## hexagonal HfReSi (P-62m, hexagonal), neutral rhenium vacancy, under rhenium-rich conditions
r2SCAN results
defect formation energy: 2.59 eV